At the HSE06 level, Mn3ReAl2 (space group Amm2) shows a computed electronic band gap of 0.0 eV. At the HSE12s+SOC level, a (110)-oriented surface of WTiO4 (space group Pmc2_1) (3.6-Å-thick slab) shows a computed electronic band gap of 1.4 eV. At the B1WC level, Cd4OSe3 (space group Pmn2_1) shows a computed electronic band gap of 1.1 eV. According to HSE06, the (010) surface of RuRhPtAl3 (space group Amm2) (6.2 Å film) has a computed electronic band gap of 0.0 eV. At the HSEsol+SOC level, a (110) slab of GaGe2Bi (~8 Å thick, outermost Bi replaced by Sb) shows a computed electronic band gap of 0.0 eV. At the PBEsol level, a (110) film of Ti2NbRu3 (about 9 Å thick ({110} on the underlying cubic axes)) shows a computed electronic band gap of 0.0 eV. According to BEEF-vdW, a (100) film of ZrRh2 (about 11 Å thick, with Pt for the outermost Rh) has a computed electronic band gap of 0.0 eV. In the lab, SrIn2O4 (tunnel structure, Pnma) shows a band gap of 3.6 eV. At the HSE06 level, strontium indate (space group Fd-3m) shows a computed electronic band gap of 3.3 eV. At the BEEF-vdW level, Ti4Ge2SnPb (space group P2/m) shows a computed electronic band gap of 0.0 eV. At the HISS level, Cs2NiCl5 (space group I4mm) shows a computed electronic band gap of 2.1 eV. According to HSE12s, a (100)-oriented surface of Zr6PtPd (space group I4/mmm) (7.0-Å-thick slab) has a computed electronic band gap of 0.0 eV. At the LDA+U level, a (001) slab of SrMgZn (slab thickness of about 8 Å, indexed in the ordered cell, Sr atoms nearest the surface replaced with Ba) shows a computed electronic band gap of 0.0 eV. According to revTPSS, a (110)-oriented surface of SnGe5 (space group Cmc2_1) (d_slab = 12.3 Å, hydrogen termination) has a computed electronic band gap of 0.8 eV. According to HSE06, a (10-10)-oriented surface of Nb3V3Pt2 (space group R32) (4.0-Å-thick slab) has a computed electronic band gap of 0.0 eV. At the HSE06 level, YNiIn (space group P-62m) shows a computed electronic band gap of 0.0 eV. At the PBEsol level, Mg2CdN2 (space group I4/mmm) shows a computed electronic band gap of 0.0 eV. At the LDA level, Ti2WCo3Al2Ge (space group Pm) shows a computed electronic band gap of 0.0 eV. According to HISS, Au2Ga2Sn (space group P6_3/mmc) has a computed electronic band gap of 0.0 eV. According to HISS, a (001)-oriented surface of Ca2CdO3 (space group Immm) (10.0-Å-thick slab) has a computed electronic band gap of 3.2 eV. At the r²SCAN level, Fe2Co5NiPd4 (space group Cm) shows a computed electronic band gap of 0.0 eV. In experiments on bulk SrTiO3 (perovskite), the band gap is 3.2 eV (indirect, approximate). According to PBEsol, a (11-20)-oriented surface of strontium titanate (space group R-3) (5.4-Å-thick slab) has a computed electronic band gap of 3.5 eV. At the PBEsol level, Hf3Zr3CoAlIn (space group P-6) shows a computed electronic band gap of 0.0 eV. At the PBEsol level, La2CoMnO6 (space group P21/c) shows a computed electronic band gap of 0.0 eV. According to HSE06, the (100) surface of YRh2B2C (space group I4/mmm) (3.7 Å film) has a computed electronic band gap of 0.0 eV. At the PBEsol level, a (110)-oriented surface of AgCu3 (space group Imma) (7.9-Å-thick slab) shows a computed electronic band gap of 0.0 eV. According to HSE06, a (001)-oriented surface of FePt2 (space group I4/mmm) (11.3-Å-thick slab) has a computed electronic band gap of 0.0 eV. According to HISS+SOC, a (11-20)-oriented surface of SnGe3Se3Te (space group R3m) (4.0-Å-thick slab) has a computed electronic band gap of 1.6 eV. According to HSE06, the (100) surface of Rb2NiBr5 (space group I4mm) (14.9 Å film) has a computed electronic band gap of 1.1 eV. According to PBEsol, MgCdSSe (space group P3m1) has a computed electronic band gap of 1.6 eV. According to HSE06, AuCu2Zn (space group Pmmm) has a computed electronic band gap of 0.0 eV. According to r²SCAN, BaPt4In6 (space group I-42m) has a computed electronic band gap of 0.0 eV. At the HSE06 level, ordered Hf0.25Ti0.75Au (space group Fmm2) shows a computed electronic band gap of 0.0 eV.